compound & symmetry & functional & min. optical phonon freq. at Γ (imag. as negative) [cm^-1] \\
\hline
CrMoC2 & R-3m & PET-OMat-S (machine-learned potential) & -54.95 \\